Computed values

| Formula | Space group | Case | Functional | Remark | Electron affinity [eV] |
|---|---|---|---|---|---|
| KHSeO3 | P-1 | (110) surface, 10.0 Å film | HISS | - | 1.54 |
| Cs2PaF7(001) surface | No. 15 | 13.9 Å thick | HISS | - | 2.74 |
| Sr2Ca2SbBiO(100) surface | No. 107 | 9.5 Å thick | r²SCAN+rVV10 | - | 2.57 |
| MgBi2Te4 | No. 166 | isolated sheet, N = 2 layers | r²SCAN+rVV10 | - | 4.00 |
| RbSnCl3 | Amm2 | (010) surface, 7.6 Å film | HSE06 | doubtful: the cells may differ in a second way, such as a distortion that only some of them made, so their differences needn't come from the stated change | 2.47 |
| CoAsO4 | No. 12 | isolated sheet, N = 2 layers | TASK | - | 5.67 |
| Rb2MoO2S2 | C2/c | (001) surface, 4.2 Å film | sX-LDA | - | 2.87 |
| In3AlAs2Sb2(11-20) surface | No. 156 | 6.6 Å thick | HSE06 | - | 4.08 |
| TiSnPtS6 | No. 146 | isolated sheet, N = 4 layers | HSE06+D3 | doubtful: the cells may differ in a second way, such as a distortion that only some of them made, so their differences needn't come from the stated change | 5.29 |
| Hf4PtS10 | No. 12 | isolated sheet, N = 2 layers | r²SCAN+D3(BJ) | - | 5.10 |
| BeP2 | P21/c | (001) surface, 3.4 Å film | HSE06 | - | 4.41 |
| Li2TiN2 | P-3m1 | (11-20) surface, 6.1 Å film | GAM | - | 2.11 |
| FrCrSe2 | R-3m | (11-20) surface, 7.7 Å film | HSE06 | - | 2.60 |
| Pb3O4(100) surface | No. 55 | 10.2 Å thick | LDA | - | 5.17 |
| LaTaO4(001) surface | No. 88 | 8.6 Å thick | N12-SX | - | 1.79 |
| Hf3Zr2S4Se6 | No. 8 | isolated sheet, thickness 1 layer | r²SCAN+D3(BJ) | - | 5.10 |